## elpasolite cesium lithium lanthanum chloride (Fm-3m), [001]–[110] shear strain: +0.75%
vdW-DF-cx results
remark: doubtful
orientationally averaged effective hole mass (harmonic average): 1.801 m_0

## matlockite-type bismuthyl bromide, uniaxially strained by +1.5% along [100], zero transverse strain
optB88-vdW results
remark: doubtful
orientationally averaged effective hole mass (harmonic average): 1.323 m_0

## Pb5ZnS5Se (P2)
DFT (LDA) results
remark: doubtful
orientationally averaged effective hole mass (harmonic average): 0.360 m_0

## CsRbBi2F8 (P2/m), (010)-plane biaxial strain: -0.5%
DFT-PBEsol results
remark: doubtful
orientationally averaged effective hole mass (harmonic average): 2.000 m_0

## niobia (Nb2O5) (P2/m), uniaxially strained by -3% along [010], zero transverse strain
DFT (r2SCAN) results
remark: doubtful
orientationally averaged effective hole mass (harmonic average): 1.740 m_0

## Mg4GeSiO8 (P3m1), (10-10)-plane biaxial strain: +0.75%
DFT-PBEsol results
orientationally averaged effective hole mass (harmonic average): 3.617 m_0
strain energy: 0.823 meV/atom
mean in-plane stress σ_∥ (positive = tensile): 1.902 GPa

## B2Al2N3P (Pm)
WC results
orientationally averaged effective hole mass (harmonic average): 0.388 m_0

## In2GaAlO6 (Cm), +6.75% shear strain between [100] and [010]
DFT-PBE results
orientationally averaged effective hole mass (harmonic average): 2.559 m_0

## CdCl2 (Ibam)
r2SCAN+rVV10 results
orientationally averaged effective hole mass (harmonic average): 1.178 m_0

## ZnCdGeSiO6 (R3), +2% uniaxial strain along [0001]
DFT-PBEsol results
remark: doubtful
orientationally averaged effective hole mass (harmonic average): 2.214 m_0

## Hf2N2S (P6_3/mmc)
DFT-PBE results
orientationally averaged effective hole mass (harmonic average): 0.436 m_0
Hill-averaged shear modulus G_H: 76.05 GPa
Hill-averaged Young's modulus: 198.7 GPa
C11: 284.4 GPa
C12: 155.2 GPa

## elpasolite (dipotassium sodium aluminum hexafluoride), under biaxial strain of +1.5% in the (111) plane, other dimensions fixed
GLLB-SC results
remark: doubtful
orientationally averaged effective hole mass (harmonic average): 4.233 m_0

## SnGeSi2O8 (Pmmm)
DFT (r2SCAN) results
orientationally averaged effective hole mass (harmonic average): 1.531 m_0

## CdZnSeTe (P3m1), +0.75% biaxial strain in the (11-20) plane
DFT-PBE results
orientationally averaged effective hole mass (harmonic average): 0.176 m_0
strain energy: 0.714 meV/atom
mean in-plane stress σ_∥ (positive = tensile): 0.582 GPa

## bismuth(III) telluride (Bi2Te3) (R-3m)
PBE+D3(BJ) results
remark: doubtful: the gap is so narrow that the bands may be inverted
orientationally averaged effective hole mass (harmonic average): 0.062 m_0
expt.: hole mass 0.21 m_e (300 K)

## tantalum(V) oxide (Ta2O5) (Cm), [100]–[010] shear strain: +4.5%
DFT (LDA) results
remark: doubtful: the differences between the cells may be largely numerical noise or rounding
orientationally averaged effective hole mass (harmonic average): 2.241 m_0

## CaMnO3 (I4/mcm)
DFT-PBE results
remark: doubtful
orientationally averaged effective hole mass (harmonic average): 2.781 m_0

## SrCdF4 (R-3m)
GLLB-SC results
remark: doubtful
orientationally averaged effective hole mass (harmonic average): 7.843 m_0

## Sn2HfS6 (P-3m1)
PBE+D3(BJ) results
orientationally averaged effective hole mass (harmonic average): 0.845 m_0

## ordered Sc0.5In0.5N (R-3m)
WC results
orientationally averaged effective hole mass (harmonic average): 0.414 m_0

## lithium bismuthate (LiBiO3) (R-3c)
WC results
remark: doubtful
orientationally averaged effective hole mass (harmonic average): 2.867 m_0

## hexagonal GST-225
optB88-vdW results
orientationally averaged effective hole mass (harmonic average): 0.085 m_0

## In4AlGaSe3S3 (Cm), (001)-plane biaxial strain: -1%
PBE+D3(BJ) results
orientationally averaged effective hole mass (harmonic average): 0.406 m_0
strain energy: 1.009 meV/atom
mean in-plane stress σ_∥ (positive = tensile): -0.692 GPa

## ordered Zr0.5Hf0.5O2 (I-4m2)
DFT (r2SCAN) results
remark: doubtful
orientationally averaged effective hole mass (harmonic average): 1.138 m_0